Within DFT (LDA), a neutral Ca vacancy in CaNiCuSi2 (I-4m2) (25-atom cell, from the pure elements) (remark: doubtful: it includes the strain energy of another functional's geometry) is found to have an E_f of 4.1 eV. A neutral vacancy on the Zn sublattice (site 1 of 2) in a sheet of Zn2In2S5 (36-atom cell, from the pure elements) was studied in DFT (PBEsol) (remark: doubtful: the cell, or its vacuum, may be too small for this result), where its E_f equals 2.3 eV. A neutral S vacancy (next to 2 Sn and 1 Ti) in WTiSn2S8 (C2/m) (24-atom cell, from the pure elements) was studied in DFT (PBEsol), where its E_f equals 0.5 eV. Within DFT (PBEsol), a neutral vacancy on the Pt sublattice in Sn3PtS4Se4 (P3m1, no. 156) (48-atom cell, from the pure elements) (remark: doubtful: it includes the strain energy of another functional's geometry) is found to have an E_f of 4.2 eV. A neutral N vacancy (site 4 of 6) in Zr2Ti3NbN6 (Pmm2) (48-atom cell, from the pure elements) was studied in r²SCAN+rVV10, where its E_f equals 3.1 eV. A neutral La vacancy in SrLaAgSe3 (C2/m) (36-atom cell, from the pure elements) was studied in DFT (r2SCAN) (remark: doubtful: it includes the strain energy of another functional's geometry), where its E_f equals 7.7 eV. Within DFT (r2SCAN), neutral interstitial O in RbAgPtF6 (P312, no. 149) (27-atom cell, from the pure elements) is found to have an E_f of 1.6 eV. Within DFT (PBEsol), a neutral vacancy on the Se sublattice (next to 3 Cd and 1 Mg) in MgCdSSe (Pm, no. 6) (32-atom cell, from the pure elements) is found to have an E_f of 2.8 eV. Neutral Al on the Ga site (next to 1 Al, 8 Ga and 3 Y) in YGa4Al (Pmma, no. 51) (48-atom cell, from the pure elements) was studied in DFT (PBEsol), where its E_f equals 0.1 eV. Within DFT (PBEsol), a neutral Sn-on-Nb antisite (next to 6 Sn and 8 V) in Nb3V4Sn2 (P-3m1) (36-atom cell, from the pure elements) is found to have an E_f of 0.0 eV. A neutral vacancy on the Cu sublattice in RhCu (P4/nmm, no. 129) (32-atom cell, Rh-rich) was studied in DFT (r2SCAN), where its E_f equals 1.4 eV. A neutral vacancy on the Nb sublattice in NbW7 (R-3m, no. 166) (32-atom cell, Nb-rich) was studied in PET-OMAD-S (machine-learned potential), where its E_f equals 3.6 eV. Within MS0, neutral Au on the vanadium site in V6IrAu (Pm-3, no. 200) (32-atom cell, from the pure elements) (remark: doubtful: it includes the strain energy of another functional's geometry) is found to have an E_f of 0.8 eV. Within PET-OMAD-S (machine-learned potential), neutral Te on the Tl site (8-fold site) in AgTl3Te2 (P21/c, no. 14) (24-atom cell, from the pure elements) is found to have an E_f of 1.0 eV. Within hybrid DFT (HSE06), a neutral vacancy on the S sublattice (site 3 of 4) in MgZn7S4Se4 (P3m1, no. 156) (48-atom cell, from the pure elements) (remark: doubtful: it includes the strain energy of another functional's geometry) is found to have an E_f of 4.0 eV. Neutral interstitial Ga in InGa3Al3Sb7 (Imm2, no. 44) (28-atom cell, from the pure elements) was studied in DFT (PBEsol), where its E_f equals 1.4 eV. A neutral vacancy on the Li sublattice in elpasolite K2LiAlH6 (40-atom cell, from the pure elements) was studied in vdW-DF2, where its E_f equals 3.0 eV. A neutral vacancy on the Si sublattice in SiBi3O7 (P63, no. 173) (44-atom cell, from the pure elements) was studied in r²SCAN+rVV10, where its E_f equals 10.4 eV. A neutral vacancy on the Ca sublattice in CaAuZn3 (C2/c, no. 15) (30-atom cell, from the pure elements) was studied in hybrid DFT (HSE06) (remark: doubtful: it includes the strain energy of another functional's geometry), where its E_f equals 2.1 eV. A neutral vacancy on the Te sublattice (next to 1 Ag and 3 Ga) in silver gallium telluride (R3m, no. 160) (28-atom cell, from the pure elements) was studied in hybrid DFT (HSE06) (remark: doubtful: it includes the strain energy of another functional's geometry), where its E_f equals 3.2 eV. Within DFT (PBEsol), a neutral Se vacancy in MnHgSe2 (P63/mmc) (32-atom cell, from the pure elements) is found to have an E_f of 1.9 eV. A neutral vacancy on the Mn sublattice in YMn2Al2C (P4/mmm, no. 123) (24-atom cell, from the pure elements) was studied in SCAN+rVV10 (remark: doubtful: it includes the strain energy of another functional's geometry), where its E_f equals 1.8 eV. A neutral vacancy on the Se sublattice (site 2 of 4) in Ga8TeSe4S3 (P3m1, no. 156) (48-atom cell, from the pure elements) was studied in MACE-MPA-0 (machine-learned potential) (remark: doubtful: it includes the strain energy of another functional's geometry), where its E_f equals 2.4 eV. Within r²SCAN+rVV10, neutral Cd on the Te site (next to 3 Cd and 3 Pb) in Pb2CdSnTe4 (R3m, no. 160) (32-atom cell, from the pure elements) is found to have an E_f of 2.2 eV.